Computed values

We ran PBEsol on TiMoPd6 [No. 25] and found that its D(E) averaged from about 0.4 eV below to about 0.4 eV above E_F is 0.670 states/eV per atom.

When Sb incorporated on the Bi sublattice (Sb_{Bi}) in KLi6BiO6 [No. 166] (site fraction 1/4) is calculated with AM05 (remark: doubtful: it includes the strain energy of another functional's geometry), the energy of substitution is -1.98 eV.

When Mn incorporated on the Ti sublattice (Mn_{Ti}) (site 1 of 2) in SrTi4O8 [No. 166] (site fraction 1/8) is calculated with r2SCAN+rVV10, the spin polarization near E_F is 45.59 % and the largest atomic spin magnetic moment is 4.240 Bohr magnetons.

We ran PBEsol on neutral interstitial Al (Al_{i}) in Nb4AlC2As [No. 187] (32-atom supercell) and found that its D(E) averaged from about 0.4 eV below to about 0.4 eV above E_F is 0.389 states/eV per atom.